[r2SCAN] Sc2PtPd (P4/mmm): DOS within ~0.4 eV of E_F = 0.605 states/eV per atom
[PBEsol+DMFT] hexagonal FeZr6As2 (#189): largest paramagnetic-state d-shell local moment at long times = 0.342 μB, instantaneous d-shell moment (maximum over sites) = 1.793 μB
[MVS] orthorhombic SiSe (#36), 2D sheet, 3 monolayers: CBM effective mass = 0.30 mₑ
[BEEF-vdW] Pd2Au5Ag (Pbam), neutral Au vacancy (site 2 of 3), 32-atom cell, from the pure elements (remark: doubtful: it includes the strain energy of another functional's geometry): ΔE_f = 0.69 eV
[HISS] orthorhombic Mo8W3Nb (#65), vanadium at the Mo position (next to 6 Mo and 2 Nb), 12.5% V-doped: DOS within ~0.4 eV of E_F = 0.357 states/eV per atom
[PET-OMAD-S (machine-learned potential)] trigonal Ti2CN (#156), point defect V_N[0] (site 3 of 3), relative to the pure elements, supercell of 48 atoms: ΔE_f = 3.19 eV
[PBEsol] BaAl2S4 (Cccm): harmonic average of the effective mass of holes over crystal directions = 0.801 mₑ, shear modulus (VRH average) = 19.80 GPa, Young's modulus E in the Hill approximation = 50.26 GPa, ν_VRH = 0.269, isotropic aggregate V_P = 4.542 km s⁻¹, aggregate shear-wave velocity V_S = 2.553 km s⁻¹
[rev-vdW-DF2] monoclinic ReWS2Se2 (#8), 2D sheet, 1-layer slab: ΔE_f = -0.44 eV atom⁻¹